Calculated properties

formula; space group; system; method; remark; result
AgInSbSe4; Imma; at 300 K; r2SCAN+rVV10; "metallic, and in good metals electrons carry most of the heat; the lattice part leaves out scattering by electrons, so may be too high"; "phononic part of the thermal conductivity 0.94 W/mK; isotopically pure lattice thermal conductivity 0.94 W/mK; lattice contribution to the thermal conductivity with 100 nm grains 0.73 W/mK; thermal diffusivity due to phonons 0.62 mm²/s; C_V 1.53 MJ/(m³ K); mode-heat-capacity-weighted average anharmonic linewidth as a percentage of frequency 5.6"
yttrium zirconate pyrochlore; -; -; r²SCAN; -; mean atomic volume 13.1 Å³ per atom
Sr3LaRhO6; R-3c; -; r²SCAN; -; "mean onsite force constant of the strontium atoms 110 N/m; mean onsite force constant of the lanthanum atoms 245 N/m; mean onsite force constant of the rhodium atoms 446 N/m; mean onsite force constant of the oxygen atoms 137 N/m"
LaAuSb2; P4/nmm; -; PBEsol + SOC; -; resistivity ρ at 300 K 40.0 μΩ cm
thorium nitride bromide (ThNBr); P4/nmm; 300 K; r2SCAN+rVV10; -; "ω at 50% κ_ph accumulation 72 cm⁻¹; ω at 90% κ_ph accumulation 425 cm⁻¹"
Cu2SiSe3; Cc; -; r²SCAN; -; "Froehlich coupling parameter of the electron polaron 0.112; E_b (electron polaron) 3.8 meV; e⁻ polaron eff. mass 0.13 m_e; Fröhlich coupling constant α for holes 0.239; binding energy E_pol of a hole polaron 8.0 meV; mean polar LO phonon energy 34 meV"
La2MgO2Se2; P-4m2; 600 K; r²SCAN; -; "a-axis phonon thermal conductivity κ_ph 4.4 W/mK; b-direction phonon thermal conductivity k_ph 4.4 W/mK; κ_ph ∥ c 1.3 W/mK"
Pr2SiO4(CN2); P-1; -; r²SCAN; -; "one-dimensional rms displacement of Pr atoms at 0 K 0.033 Å; one-dimensional rms displacement of Si atoms at 0 K 0.041 Å; one-dimensional rms displacement of C atoms at 0 K 0.059 Å; one-dimensional rms displacement of O atoms at 0 K 0.057 Å; one-dimensional rms displacement of N atoms at 0 K 0.066 Å"
NiWO4; P2/c; -; r2SCAN+U; -; magnitude of the Ni spin magnetic moment with spin-orbit coupling 1.70 Bohr magnetons
ZnSiAsP; I2_12_12_1; 600 K; r²SCAN; -; "ω at 50% κ_ph accumulation 49 cm⁻¹; ω at 90% κ_ph accumulation 94 cm⁻¹"
gamma-brass Rh2Zn11; -; -; r²SCAN; -; energy below which phonons contribute half of the electrical resistivity at 77 K 11 meV
AlWO4; Cmmm; -; r2SCAN+U; without LO-TO splitting; highest phonon wavenumber at q = 0 (without LO–TO splitting) 876 cm⁻¹